Within DFT-r2SCAN, a neutral W monovacancy in NbW$_{2}$Mo$_{5}$ in I4/mmm (supercell size: 32 atoms) is found to have a near-Fermi-level density of states (DOS, window half-width ≈ 0.4 eV) of 0.582 states/eV per atom.

A neutral W monovacancy (site 4 of 4) in VW$_{4}$CN$_{4}$ in P3m1 (supercell size: 40 atoms) was studied in DFT-r2SCAN, where its near-Fermi-level density of states (DOS, window half-width ≈ 0.4 eV) equals 0.329 states/eV per atom.

Within HSE12s, a neutral Hf vacancy (site 2 of 2) in Hf3Rh2NiInAl2 in Cm (27-atom cell) is found to have a near-Fermi-level density of states (DOS, window half-width ≈ 0.4 eV) of 0.480 states/eV per atom.

Pt$_{5}$PdCo$_{4}$Ni$_{2}$ in Imm2 was studied in r²SCAN+rVV10, where its near-Fermi-level density of states (DOS, window half-width ≈ 0.4 eV) equals 0.809 states/eV per atom, its spin polarization P close to the Fermi level equals -61.03 % and its largest local spin magnetic moment μ$_{spin}$ equals 2.258 μB.

Within DFT-HSE06, BaLaAl2O6 in Fm-3m is found to have a near-Fermi-level density of states (DOS, window half-width ≈ 0.4 eV) of 0.562 states/eV per atom.

RuCu$_{3}$Al$_{8}$ in Pm$\bar{3}$m was studied in HSE12s, where its near-Fermi-level density of states (DOS, window half-width ≈ 0.4 eV) equals 0.320 states/eV per atom.

TaMoN in P4/nmm was studied in DFT-HSE06, where its near-Fermi-level density of states (DOS, window half-width ≈ 0.4 eV) equals 0.212 states/eV per atom.

Within DFT-HSE06, a neutral O vacancy (site 1 of 2) in TiVO3 in R32 (40-atom cell) (remark: not the ground state) is found to have a near-Fermi-level density of states (DOS, window half-width ≈ 0.4 eV) of 0.040 states/eV per atom, a spin polarization P close to the Fermi level of -62.83 %, a net μ$_{spin}$ per cell of 16 μB and a largest local spin magnetic moment μ$_{spin}$ of 2.021 μB.

Within r²SCAN+D3(BJ)-ATM, neutral Cu on the In site in CuIn$_{4}$AlO$_{8}$ in F$\bar{4}$3m (supercell size: 28 atoms) is found to have a near-Fermi-level density of states (DOS, window half-width ≈ 0.4 eV) of 0.188 states/eV per atom, a spin polarization P close to the Fermi level of -87.65 %, a net μ$_{spin}$ per cell of 2.016 μB and a largest local spin magnetic moment μ$_{spin}$ of 0.534 μB.

Within DFT-PBEsol, NiAs-type AlP in P63/mmc is found to have a near-Fermi-level density of states (DOS, window half-width ≈ 0.4 eV) of 0.195 states/eV per atom.

Within DFT-r2SCAN, a substitutional Ag impurity at the Pd site in Hf$_{2}$PdCu$_{2}$ in P4/mbm (substitution level 1/6) is found to have a near-Fermi-level density of states (DOS, window half-width ≈ 0.4 eV) of 0.714 states/eV per atom.

Within DFT-PBEsol, a substitutional Cd impurity at the Au site in AuCu in R$\bar{3}$m (substitution level 1/16) is found to have a near-Fermi-level density of states (DOS, window half-width ≈ 0.4 eV) of 0.313 states/eV per atom.

A neutral Y monovacancy (next to 1 As, 2 P and 3 Se) in Y$_{4}$AsPSe$_{2}$ in P2/m (supercell size: 32 atoms) was studied in rev-vdW-DF2, where its near-Fermi-level density of states (DOS, window half-width ≈ 0.4 eV) equals 0.277 states/eV per atom.

Within WC, a neutral Ag monovacancy in AgCu$_{2}$ in Fd$\bar{3}$m (supercell size: 24 atoms) is found to have a near-Fermi-level density of states (DOS, window half-width ≈ 0.4 eV) of 0.314 states/eV per atom.

Within DFT-PBEsol, YHf2Zr3N6 in P-1 is found to have a near-Fermi-level density of states (DOS, window half-width ≈ 0.4 eV) of 0.298 states/eV per atom.

A neutral C interstitial in disilicon carbide in P2/m (supercell size: 24 atoms) was studied in AM05, where its near-Fermi-level density of states (DOS, window half-width ≈ 0.4 eV) equals 0.161 states/eV per atom.

Nb2FeB2 in P4/mbm was studied in r²SCAN+rVV10, where its near-Fermi-level density of states (DOS, window half-width ≈ 0.4 eV) equals 0.355 states/eV per atom, its spin polarization P close to the Fermi level equals 7.87 % and its largest local spin magnetic moment μ$_{spin}$ equals 2.308 μB.

Neutral Si on the Sn site in ordered Ti$_{2}$Sn$_{0.5}$Si$_{0.5}$N in P$\bar{6}$m2 (supercell size: 32 atoms) was studied in r²SCAN+SOC, where its near-Fermi-level density of states (DOS, window half-width ≈ 0.4 eV) equals 0.534 states/eV per atom.

Within DFT-HSE06, a neutral Ti monovacancy in Sc$_{3}$Ti$_{2}$TaN$_{6}$ in C2/m (supercell size: 36 atoms) is found to have a near-Fermi-level density of states (DOS, window half-width ≈ 0.4 eV) of 0.206 states/eV per atom.

Mn substituting for Cr in Ti2CrIr in P4/mmm (25% Mn) was studied in WC, where its near-Fermi-level density of states (DOS, window half-width ≈ 0.4 eV) equals 0.743 states/eV per atom and its spin polarization P close to the Fermi level equals -12.65 %.

Within DFT-HSE06, Ba$_{3}$YNb$_{2}$O$_{9}$ in P$\bar{3}$m1 is found to have a near-Fermi-level density of states (DOS, window half-width ≈ 0.4 eV) of 0.209 states/eV per atom.

cubic tantalum carbide was studied in DFT (LDA), where its near-Fermi-level density of states (DOS, window half-width ≈ 0.4 eV) equals 0.305 states/eV per atom.

Within DFT-HSE06, neutral Ag on the Ga site (site 2 of 3) in Mg$_{2}$AgGa$_{8}$ in P4/mmm (supercell size: 33 atoms) is found to have a near-Fermi-level density of states (DOS, window half-width ≈ 0.4 eV) of 0.309 states/eV per atom.

Within DFT-HSE06, a neutral Mg-on-Cu antisite (site 3 of 3) in Mg4RhCu3 in P4/mmm (32-atom cell) is found to have a near-Fermi-level density of states (DOS, window half-width ≈ 0.4 eV) of 0.331 states/eV per atom.